Computed values

[r²SCAN+U] monoclinic CuZnCoF6 (copper zinc cobalt fluoride) (space group C2/c): square root of the per-axis mean-square displacement (MSD) of Cu at 298 K = 0.083 Å, square root of the per-axis mean-square displacement (MSD) of Zn at 298 K = 0.093 Å, square root of the per-axis mean-square displacement (MSD) of Co at 298 K = 0.089 Å, square root of the per-axis mean-square displacement (MSD) of F at 298 K = 0.104 Å
[r²SCAN+rVV10] tetragonal ordered AgIn0.5Ga0.5Te2 (space group I-42m): square root of the per-axis mean-square displacement (MSD) of Ag at 298 K = 0.185 Å, square root of the per-axis mean-square displacement (MSD) of In at 298 K = 0.133 Å, square root of the per-axis mean-square displacement (MSD) of Ga at 298 K = 0.125 Å, square root of the per-axis mean-square displacement (MSD) of Te at 298 K = 0.134 Å
[r²SCAN+U] monoclinic lithium cobalt phosphate (LiCoPO4) (space group C2/c): square root of the per-axis mean-square displacement (MSD) of Li at 298 K = 0.124 Å, square root of the per-axis mean-square displacement (MSD) of Co at 298 K = 0.073 Å, square root of the per-axis mean-square displacement (MSD) of P at 298 K = 0.063 Å, square root of the per-axis mean-square displacement (MSD) of O at 298 K = 0.081 Å
[DFT-r2SCAN] cubic Mg31ZnO32 (magnesium zinc oxide) (space group Pm-3m): square root of the per-axis mean-square displacement (MSD) of Mg at 298 K = 0.063 Å, square root of the per-axis mean-square displacement (MSD) of Zn at 298 K = 0.066 Å, square root of the per-axis mean-square displacement (MSD) of O at 298 K = 0.063 Å
[r²SCAN+U] tetragonal AlCrO6Sb (space group P42nm): square root of the per-axis mean-square displacement (MSD) of Al at 298 K = 0.059 Å, square root of the per-axis mean-square displacement (MSD) of Cr at 298 K = 0.052 Å, square root of the per-axis mean-square displacement (MSD) of Sb at 298 K = 0.049 Å, square root of the per-axis mean-square displacement (MSD) of O at 298 K = 0.066 Å
[r²SCAN+rVV10] orthorhombic Ba2MgAs2 (barium magnesium arsenide) (space group Cmc21): square root of the per-axis mean-square displacement (MSD) of Ba at 298 K = 0.108 Å, square root of the per-axis mean-square displacement (MSD) of Mg at 298 K = 0.111 Å, square root of the per-axis mean-square displacement (MSD) of As at 298 K = 0.101 Å
[r²SCAN+rVV10] monoclinic CaCuVTe3 (calcium copper vanadium telluride) (space group P21/m): square root of the per-axis mean-square displacement (MSD) of Ca at 298 K = 0.126 Å, square root of the per-axis mean-square displacement (MSD) of Cu at 298 K = 0.146 Å, square root of the per-axis mean-square displacement (MSD) of V at 298 K = 0.112 Å, square root of the per-axis mean-square displacement (MSD) of Te at 298 K = 0.109 Å
[DFT-r2SCAN] tetragonal YCuSb2 (yttrium copper antimonide) (space group P4/nmm): square root of the per-axis mean-square displacement (MSD) of Y at 298 K = 0.093 Å, square root of the per-axis mean-square displacement (MSD) of Cu at 298 K = 0.142 Å, square root of the per-axis mean-square displacement (MSD) of Sb at 298 K = 0.096 Å
[r²SCAN+rVV10] monoclinic B2Se7Tl2 (space group C2/c): square root of the per-axis mean-square displacement (MSD) of Tl at 298 K = 0.189 Å, square root of the per-axis mean-square displacement (MSD) of B at 298 K = 0.138 Å, square root of the per-axis mean-square displacement (MSD) of Se at 298 K = 0.148 Å
[DFT-r2SCAN] hexagonal TiRuP (titanium ruthenium phosphide) (space group P-62m): square root of the per-axis mean-square displacement (MSD) of Ti at 298 K = 0.073 Å, square root of the per-axis mean-square displacement (MSD) of Ru at 298 K = 0.072 Å, square root of the per-axis mean-square displacement (MSD) of P at 298 K = 0.069 Å
[DFT-r2SCAN] monoclinic RbCu3S2 (rubidium copper sulfide) (space group C2/m): square root of the per-axis mean-square displacement (MSD) of Rb at 298 K = 0.130 Å, square root of the per-axis mean-square displacement (MSD) of Cu at 298 K = 0.144 Å, square root of the per-axis mean-square displacement (MSD) of S at 298 K = 0.114 Å
[DFT-r2SCAN] Ba2Hf3O8 (space group C2/m): square root of the per-axis mean-square displacement (MSD) of Ba at 298 K = 0.086 Å, square root of the per-axis mean-square displacement (MSD) of Hf at 298 K = 0.071 Å, square root of the per-axis mean-square displacement (MSD) of O at 298 K = 0.088 Å
[DFT-r2SCAN] rhombohedral CaO6TeZn2 (space group R3): square root of the per-axis mean-square displacement (MSD) of Ca at 298 K = 0.082 Å, square root of the per-axis mean-square displacement (MSD) of Zn at 298 K = 0.098 Å, square root of the per-axis mean-square displacement (MSD) of Te at 298 K = 0.062 Å, square root of the per-axis mean-square displacement (MSD) of O at 298 K = 0.093 Å
[DFT-r2SCAN] TiGeO4 (space group Cmmm): square root of the per-axis mean-square displacement (MSD) of Ti at 298 K = 0.064 Å, square root of the per-axis mean-square displacement (MSD) of Ge at 298 K = 0.054 Å, square root of the per-axis mean-square displacement (MSD) of O at 298 K = 0.065 Å
[DFT-r2SCAN] cubic ordered BaZr0.5Ti0.5O3 (space group Fm-3m): square root of the per-axis mean-square displacement (MSD) of Ba at 298 K = 0.075 Å, square root of the per-axis mean-square displacement (MSD) of Zr at 298 K = 0.058 Å, square root of the per-axis mean-square displacement (MSD) of Ti at 298 K = 0.066 Å, square root of the per-axis mean-square displacement (MSD) of O at 298 K = 0.082 Å
[r²SCAN+rVV10] orthorhombic BaY2Te4 (barium yttrium telluride) (space group Pnma): square root of the per-axis mean-square displacement (MSD) of Ba at 298 K = 0.111 Å, square root of the per-axis mean-square displacement (MSD) of Y at 298 K = 0.103 Å, square root of the per-axis mean-square displacement (MSD) of Te at 298 K = 0.104 Å
[r²SCAN+U] orthorhombic Al2AsMnO8 (space group Cmmm): square root of the per-axis mean-square displacement (MSD) of Mn at 298 K = 0.050 Å, square root of the per-axis mean-square displacement (MSD) of Al at 298 K = 0.058 Å, square root of the per-axis mean-square displacement (MSD) of As at 298 K = 0.049 Å, square root of the per-axis mean-square displacement (MSD) of O at 298 K = 0.062 Å
[DFT-r2SCAN] Cu2CdO4 (space group I41/a): square root of the per-axis mean-square displacement (MSD) of Cu at 298 K = 0.066 Å, square root of the per-axis mean-square displacement (MSD) of Cd at 298 K = 0.078 Å, square root of the per-axis mean-square displacement (MSD) of O at 298 K = 0.081 Å
[DFT-r2SCAN] monoclinic Mg7O24Si8 (space group C2/m): square root of the per-axis mean-square displacement (MSD) of Mg at 298 K = 0.078 Å, square root of the per-axis mean-square displacement (MSD) of Si at 298 K = 0.065 Å, square root of the per-axis mean-square displacement (MSD) of O at 298 K = 0.085 Å
[r²SCAN+U] tetragonal MgNi2O4 (magnesium nickel oxide) (space group I41/a): square root of the per-axis mean-square displacement (MSD) of Mg at 298 K = 0.071 Å, square root of the per-axis mean-square displacement (MSD) of Ni at 298 K = 0.059 Å, square root of the per-axis mean-square displacement (MSD) of O at 298 K = 0.072 Å
[DFT-r2SCAN] BeAl2O4 (space group Pnma): square root of the per-axis mean-square displacement (MSD) of Be at 298 K = 0.064 Å, square root of the per-axis mean-square displacement (MSD) of Al at 298 K = 0.053 Å, square root of the per-axis mean-square displacement (MSD) of O at 298 K = 0.057 Å
[DFT-r2SCAN] rhombohedral Zr3O (zirconium oxide) (space group R-3c): square root of the per-axis mean-square displacement (MSD) of Zr at 298 K = 0.067 Å, square root of the per-axis mean-square displacement (MSD) of O at 298 K = 0.071 Å
[r²SCAN+rVV10] BaSr3S4 (space group P4/mmm): square root of the per-axis mean-square displacement (MSD) of Ba at 298 K = 0.090 Å, square root of the per-axis mean-square displacement (MSD) of Sr at 298 K = 0.096 Å, square root of the per-axis mean-square displacement (MSD) of S at 298 K = 0.098 Å
[r²SCAN+U] FeTiO3 (space group P1): square root of the per-axis mean-square displacement (MSD) of Fe at 298 K = 0.074 Å, square root of the per-axis mean-square displacement (MSD) of Ti at 298 K = 0.066 Å, square root of the per-axis mean-square displacement (MSD) of O at 298 K = 0.076 Å